Computed values

Calculations on Fe₂NiPt₈ (No. 12) with r2SCAN + SOC yield an orbital moments (spins along [0.45 0 1], Fe) of 0.075 μB, an orbital moments (spins along [0.45 0 1], Ni) of 0.025 μB, an orbital moments (spins along b, Fe) of 0.072 μB and an orbital moments (spins along b, Ni) of 0.023 μB.

Calculations on hexagonal GdCl₃ with r2SCAN + SOC yield an orbital moments (spins along c, Gd) of 0.015 μB and an orbital moments (spins along a, Gd) of 0.016 μB.

Calculations on Sr₃ZnRu₂O₉ (No. 164) with r2SCAN + SOC yield an orbital moments (spins along c, Ru) of -0.017 μB and an orbital moments (spins along a, Ru) of -0.017 μB.

Calculations on Cr₃Te₂S₂ (No. 12) with r2SCAN + SOC yield an orbital moments (spins along [−0.04 0 1], Te) of 0.025 μB and an orbital moments (spins along b, Te) of 0.024 μB.

Calculations on HfCo₅ (No. 65) with r2SCAN + SOC yield an orbital moments (spins along a, Hf) of -0.025 μB and an orbital moments (spins along c, Hf) of -0.026 μB.

With r2SCAN + SOC, we obtain for ZrFeNiSi₂ (No. 119) an orbital moments (spins along [1 0 0.13], Zr) of -0.003 μB, an orbital moments (spins along [1 0 0.13], Fe) of 0.034 μB, an orbital moments (spins along b, Zr) of 0.000 μB and an orbital moments (spins along b, Fe) of 0.035 μB.

With r2SCAN + SOC, we obtain for Li4MnPtO6 (C2) an orbital moments (spins along [0.60 0 1], Mn) of -0.014 μB.

With r2SCAN + SOC, we obtain for Ca₂Co₂Ga (No. 71) an orbital moments (spins along [1 −0.29 0], Co) of 0.080 μB.

Calculations on FeCo2Ni (P4/mmm) with r2SCAN + SOC yield an orbital moments (spins along c, Fe) of 0.046 μB and an orbital moments (spins along a, Fe) of 0.053 μB.

With r2SCAN + SOC, we obtain for CuTiTe₂ (No. 11) an orbital moments (spins along [4 0 −1], Ti) of -0.023 μB.

Calculations on Cr₂C (No. 60) with r2SCAN + SOC yield an orbital moments (spins along c, Cr) of -0.009 μB and an orbital moments (spins along a, Cr) of -0.009 μB.

With r2SCAN + SOC, we obtain for MnAuSe₂ (No. 72) an orbital moments (spins along c, Mn) of 0.010 μB.

Calculations on CrRh3 (P63/mmc) with r2SCAN + SOC yield an orbital moments (spins along c, Cr) of 0.016 μB and an orbital moments (spins along a, Cr) of 0.014 μB.

Calculations on FeNi₄Ga (No. 12) with r2SCAN + SOC yield an orbital moments (spins along b, Fe) of 0.043 μB and an orbital moments (spins along [1 0 0.04], Fe) of 0.056 μB.

With r2SCAN + SOC, we obtain for VPd₂Pt (No. 139) an orbital moments (spins along [1 −1 0], V) of 0.022 μB.

With r2SCAN + SOC, we obtain for NH₄GdP₄O₁₂ (No. 15) an orbital moments (spins along [1 0 0.17], Gd) of 0.014 μB and an orbital moments (spins along [0.17 0 1], Gd) of 0.013 μB.

With r2SCAN + SOC, we obtain for Zr₃NbCo₈ (No. 160) an orbital moments (spins along a, Nb) of -0.010 μB.

With r2SCAN + SOC, we obtain for FeNi₅Cu₂ (No. 139) an orbital moments (spins along c, Fe) of 0.048 μB and an orbital moments (spins along a, Fe) of 0.052 μB.

Calculations on CoPd (No. 51) with r2SCAN + SOC yield an orbital moments (spins along c, Pd) of 0.031 μB and an orbital moments (spins along b, Pd) of 0.029 μB.

Calculations on Mn2Fe3Al3 (Immm) with r2SCAN + SOC yield an orbital moments (spins along [1 0 0.39], Mn) of 0.010 μB and an orbital moments (spins along b, Mn) of 0.010 μB.

With r2SCAN + SOC, we obtain for Mn₂Ga₂Ge (No. 12) an orbital moments (spins along [0.02 0 1], Mn) of 0.019 μB and an orbital moments (spins along b, Mn) of 0.013 μB.

With r2SCAN + SOC, we obtain for La₂MnRhO₆ (No. 12) an orbital moments (spins along [0.64 0 1], Mn) of -0.009 μB, an orbital moments (spins along [0.64 0 1], Rh) of 0.014 μB and an orbital moments (spins along b, Mn) of 0.002 μB.

With r2SCAN + SOC, we obtain for ScZr₂Mn (No. 139) an orbital moments (spins along c, Mn) of -0.002 μB, an orbital moments (spins along a, Sc) of -0.008 μB and an orbital moments (spins along a, Mn) of 0.000 μB.

With r2SCAN + SOC, we obtain for HfCrP (No. 62) an orbital moments (spins along c, Cr) of -0.005 μB and an orbital moments (spins along a, Cr) of -0.002 μB.